Simulation summary

Cu2CdSnTe4 (I-42m), Ta_Cu defect, substituted fraction x = 1/8 by DFT-PBEsol (remark: doubtful) -> substitution energy 2.11 eV
ordered BaMg0.5Zn1.5Si2 (P-4m2), La_Ba defect, substituted fraction x = 1/8 by DFT-HSE06 -> substitution energy -1.12 eV
L12 Ni3Fe (Pm-3m), Pd_Fe defect, substituted fraction x = 1/8 by MACE-MPA-0 (machine-learned potential) -> substitution energy 0.62 eV
Pt2Cu (P3m1), Ag_Pt defect (site 1 of 4), substituted fraction x = 1/24 by DFT-r2SCAN -> substitution energy 0.50 eV